DFT (r2SCAN) gives the carbon-carbon pair (C$_{\mathrm{Si}}$–C$_{\mathrm{O}}$) in low quartz (O$_{2}$Si) (charge 0, C1 symmetry, local vibrational mode: the highest of 3, shared by the defect's C and C) a share of the mode's kinetic energy (on the defect's C nearest to O) of 0.59, a share of the mode's kinetic energy (on the defect's C nearest to C) of 0.33, a share of the mode's kinetic energy (on an O 1.33 Å from the defect's C) of 0.04, a share of the mode's kinetic energy (on an O 1.34 Å from the defect's C) of 0.02 and an angle of the motion from the c axis (for the defect's C nearest to O) of 12 degrees.
DFT (r2SCAN) gives the fluorine-boron pair (F$_{\mathrm{i}}$–B$_{\mathrm{Si}}$) in c-Si (charge 0, C1 but nearly Cs symmetry, local vibrational mode: the 2nd highest of 4, shared by the defect's B and F) a share of the mode's kinetic energy (on the defect's B) of 0.63, a share of the mode's kinetic energy (on the defect's F) of 0.20, a share of the mode's kinetic energy (on a Si 2.08 Å from the defect's B) of 0.10, a share of the mode's kinetic energy (on a Si 1.74 Å from the defect's F) of 0.04 and an angle of the motion from a ⟨111⟩ direction (for the defect's B) of 6 degrees.